When RbNaDy2O4 in R-3m is calculated with HSE06 hybrid DFT (remark: 4f levels left out), the calculated E_g is 5.37 eV.
When Li2BeGeSe4 in Pmn21, #31 is calculated with HSE06 hybrid DFT, the calculated E_g is 2.05 eV.
When costibite CoSbS in Pmn21, #31 is calculated with HSE06 hybrid DFT, the calculated E_g is 0.60 eV. Measurements on CoSbS (pararammelsbergite type, Pbca) find a band gap of 0.5 eV (thermal gap, from data above 600 K, resistivity vs temperature).
We ran HSE06 hybrid DFT on Mg12Zn3RhTe16 in I-43m, #217 and found that its calculated E_g is 1.66 eV.
When HfTi2O6 in Fddd is calculated with HSE06 hybrid DFT, the calculated E_g is 4.02 eV.
When NiO2 in Fd-3m, #227 is calculated with r2SCAN+U, the calculated E_g is 1.81 eV.
When CoMoN2 in P63/mmc, #194 is calculated with r2SCAN meta-GGA, the calculated E_g is 0.05 eV.
We ran B3LYP on Ca27HgC27Se8 in P-6m2, #187 and found that its calculated E_g is 0.00 eV.